Simulation summary

With PBE, we obtain for Cs4HfZrIBr11 [Cm] (remark: doubtful: it includes the strain energy of another functional's geometry) a mixing energy relative to Cs4HfZrI12 and Cs4HfZrBr12 in the R-3m structure of 3.256 meV atom⁻¹.